Computed values

## YRh5 on InGaP2(001)
r2SCAN meta-GGA results
interface energy: -1.34 J/m²

## Sc3RuC4 on Ge(001)
r2SCAN meta-GGA results
interface energy: 0.05 J/m²

## SiGe (001)–TiB interface
r2SCAN meta-GGA results
interface energy: 1.25 J/m²

## AlN (0001)–YSi interface
r2SCAN meta-GGA results
interface energy: 1.94 J/m²

## Ni2Si on Si(110), with segregated Hf
r2SCAN meta-GGA results
interface energy: 0.75 J/m²

## HfSi2 on GaP(001)
r2SCAN meta-GGA results
interface energy: -0.02 J/m²

## ZnSe (001)–α-FeSi₂ interface
r2SCAN meta-GGA results
interface energy: 1.56 J/m²

## Si (001)–Ni₂Si interface, with Ga segregated at the interface
r2SCAN meta-GGA results
interface energy: 1.20 J/m²

## AlP (110)–ZrPt₃ interface
r2SCAN meta-GGA results
interface energy: 0.51 J/m²

## TaRh3 on InAlP2(001)
r2SCAN meta-GGA results
interface energy: -0.28 J/m²

## AlSb (001)–WB₂ interface
r2SCAN meta-GGA results
interface energy: 1.32 J/m²

## AlN (101̄0)–Pd interface
r2SCAN meta-GGA results
interface energy: 2.14 J/m²